La-doped tetragonal (P42/nmc) Hf0.5Zr0.5O2 with La on 12.5% of cation sites and compensating vacancies on 3.12% of O sites, film constrained in plane to the (001) net of the polar phase, biaxially strained by +2%, own lowest-energy orientation, alloy modeled by one Hf14Zr14La4O62 SQS / r2SCAN+rVV10 (remark: this method missed its lab check; the tetragonal cell is distorted, and is tetragonal only on average) / mean static permittivity (at fixed strain) 34.5 / static permittivity normal to the film (at fixed strain, with its fourfold axis in the film's plane) 36.7 / lowest principal static permittivity (at fixed strain) 30.1 / middle principal static permittivity (at fixed strain) 34.1 / highest principal static permittivity (at fixed strain) 39.4
vacancy-compensated Ca-doped HfO2 (monoclinic, P21/c) with 3.12% Ca on cation sites and 1.56% vacancies on O sites, film constrained in plane to the (111) net of the polar phase, biaxially strained by 0%, own lowest-energy orientation, alloy modeled by one Hf31CaO63 SQS / DFT-LDA (remark: not checked against measurements; the monoclinic phase is strongly distorted) / mean static permittivity (at fixed strain) 23.5 / static permittivity normal to the film (at fixed strain, with its long axis at about 55° to the film's normal, its twofold axis at about 55° to the film's normal and the normal within its acute angle) 20.0 / mean optical permittivity 4.90 / lowest principal static permittivity (at fixed strain) 15.5 / middle principal static permittivity (at fixed strain) 21.4 / highest principal static permittivity (at fixed strain) 33.7
vacancy-compensated Be-doped Hf0.5Zr0.5O2 (monoclinic, P21/c) with 3.12% Be on cation sites and 1.56% vacancies on O sites, stress-free, Zr16Hf15BeO63 SQS supercell, one configuration / r2SCAN+rVV10 / mean static permittivity (at fixed strain) 18.1 / lowest principal static permittivity (at fixed strain) 15.0 / middle principal static permittivity (at fixed strain) 19.2 / highest principal static permittivity (at fixed strain) 20.2
Pca2₁ Hf0.5Zr0.5O2, (111) thin film under +3% biaxial strain, one quasirandom Hf16Zr16O64 supercell / r2SCAN+rVV10 (remark: not checked against measurements) / mean static permittivity (at fixed strain) 27.6 / static permittivity normal to the film (at fixed strain) 25.6 / mean optical permittivity 4.87 / static permittivity along the long axis a (at fixed strain) 21.6 / static permittivity along b (at fixed strain) 30.0 / static permittivity along the polar axis c (at fixed strain) 31.3
ZrO2:(Zn,Mo) in the polar Pca2₁ phase, on 3.12% and 3.12% of cation sites respectively, stress-free, Zr30ZnMoO64 SQS supercell, one configuration / GGA-PBEsol / mean static permittivity (at fixed strain) 28.4 / static permittivity along the long axis a (at fixed strain) 23.9 / static permittivity along b (at fixed strain) 30.7 / static permittivity along the polar axis c (at fixed strain) 30.6
tetragonal (P42/nmc) ZrO2 co-doped with 12.5 at.% Sc and 12.5 at.% Ta (cation basis), stress-free, Zr24Sc4Ta4O64 SQS supercell, one configuration / r²SCAN (remark: the same calculation in r2SCAN+rVV10 missed its lab check; the tetragonal cell is distorted, and is tetragonal only on average) / mean static permittivity (at fixed strain) 51.3 / lowest principal static permittivity (at fixed strain) 19.5 / middle principal static permittivity (at fixed strain) 49.3 / highest principal static permittivity (at fixed strain) 85.1
polar orthorhombic (Pca21) HfO2 with B on 12.5% of the cation sites and compensating vacancies on 3.12% of the O sites, stress-free, one quasi-random Hf28B4O62 cell / GGA-PBEsol / mean static permittivity (at fixed strain) 21.0 / static permittivity along the long axis a (at fixed strain) 18.2 / static permittivity along b (at fixed strain) 21.5 / static permittivity along the polar axis c (at fixed strain) 23.2
rutile TiO2, (110) film at +3% biaxial strain, space group Ima2, the ideal rutile cell's axes a ≤ b, single domain at 0 K and fixed strain / r2SCAN+rVV10 with PBEsol's Born charges and ε∞ (remark: this method missed its lab check; the cell is polar, so this may be a frozen ferroelectric's response; undoped rutile TiO2 comes out much too soft) / mean static permittivity 183 / static permittivity normal to the film 103 / static permittivity along a 118 / static permittivity along b 118 / static permittivity along c 313
Sc-doped rutile TiO2 with 2 Sc replacing Ti and 1 O vacancy per 8 formula units, single-domain (110) film held at -2% biaxial strain, 0 K, fixed cell, most favorable configuration found, Imm2 (No. 44), ideal rutile coordinate system with a ≤ b / DFT-LDA (remark: the same calculation in r2SCAN+rVV10 missed its lab check; for one orientation of the dopants; undoped rutile TiO2 comes out much too soft) / mean static permittivity 27.5 / static permittivity normal to the film 17.8 / static permittivity along a 25.6 / static permittivity along b 25.6 / static permittivity along c 31.4
Zr-doped SrTiO3 perovskite (1 Zr replacing Ti per 8 f.u.), stress-free, space group R3, pseudocubic axes a ≤ b ≤ c, single domain at 0 K and fixed strain / GGA-PBEsol (remark: the same calculation in r2SCAN+rVV10 missed its lab check; the cell is polar, so this may be a frozen ferroelectric's response; omits the quantum motion that keeps real SrTiO3 non-polar) / mean static permittivity 87.6 / static permittivity along a 87.6 / static permittivity along b 87.6 / static permittivity along c 87.6
monoclinic (P21/c) Hf0.5Zr0.5O2 with Lu on 12.5% of the cation sites and compensating vacancies on 3.12% of the O sites, stress-free, one quasi-random Hf14Zr14Lu4O62 cell / GGA-PBEsol / mean static permittivity (at fixed strain) 18.4 / lowest principal static permittivity (at fixed strain) 15.7 / middle principal static permittivity (at fixed strain) 18.9 / highest principal static permittivity (at fixed strain) 20.5
vacancy-compensated Al-doped HfO2 (monoclinic, P21/c) with 6.25% Al on cation sites and 1.56% vacancies on O sites, film constrained in plane to the (001) net of the polar phase, biaxially strained by +1%, own lowest-energy orientation, alloy modeled by one Hf30Al2O63 SQS / GGA-PBEsol (remark: not checked against measurements) / mean static permittivity (at fixed strain) 17.6 / static permittivity normal to the film (at fixed strain, with its long axis in the film's plane and its twofold axis in the film's plane) 20.4 / mean optical permittivity 4.83 / lowest principal static permittivity (at fixed strain) 14.9 / middle principal static permittivity (at fixed strain) 17.6 / highest principal static permittivity (at fixed strain) 20.5
Hf0.5Zr0.5O2:La,Ga (P21/c monoclinic), La on 6.25% and Ga on 6.25% of cation sites, compensating vacancies on 3.12% of O sites, stress-free, Hf14Zr14La2Ga2O62 SQS supercell, one configuration / HSE / mean static permittivity (at fixed strain) 19.5 / lowest principal static permittivity (at fixed strain) 16.5 / middle principal static permittivity (at fixed strain) 20.0 / highest principal static permittivity (at fixed strain) 21.9
perovskite-type SrTiO3/CaZrO3 superlattice with (110) interfaces, 1 and 1 cation planes in turn, stress-free, space group Ccc2, pseudocubic axes a ≤ b, single domain at 0 K and fixed strain / r2SCAN+rVV10 with PBEsol's Born charges and ε∞ (remark: this method missed its lab check; the cell is polar, so this may be a frozen ferroelectric's response; omits the quantum motion that keeps real SrTiO3 non-polar) / mean static permittivity 38.3 / static permittivity normal to the layers 48.5 / static permittivity along a 45.8 / static permittivity along b 45.8 / static permittivity along c 23.4
HfO2:(La,W) in the polar Pca2₁ phase, on 12.5% and 6.25% of cation sites respectively, stress-free, Hf26La4W2O64 SQS supercell, one configuration / GGA-PBEsol / mean static permittivity (at fixed strain) 27.0 / static permittivity along the long axis a (at fixed strain) 22.1 / static permittivity along b (at fixed strain) 31.6 / static permittivity along the polar axis c (at fixed strain) 27.2
rutile cell of 8 TiO2 formula units in which 1 Al and 1 Ta occupy Ti sites, film orientation: (001), biaxial strain: 0%, space group: Cm, configuration: lowest in energy found, axes: ideal rutile with a ≤ b, conditions: single domain, 0 K, fixed strain / DFT-LDA (remark: the same calculation in r2SCAN+rVV10 missed its lab check; the cell is polar, so this may be a frozen ferroelectric's response; undoped rutile TiO2 comes out much too soft) / mean static permittivity 105 / static permittivity normal to the film 92.6 / static permittivity along a 112 / static permittivity along b 112 / static permittivity along c 92.6